Simulation summary

A Ga atom (bonded to 4 O; 3.94 Å from the defect) at an O vacancy holding one H (charge -1; as H on metal; the missing O was bonded to 1 Ga and 2 Zn; nearest metals Zn at 1.5 Å, Zn at 2.1 Å, Ga at 2.7 Å, Ga at 2.9 Å and Ga at 3.4 Å) in a-GaZnO (Ga:Zn = 1:1) was studied in r2SCAN (remark: such values missed their lab check; a learned potential made the glass; metals trap two of the electrons), where its quadrupole coupling C_Q of ⁷¹Ga equals 15.0 MHz and its field-gradient asymmetry η equals 0.72.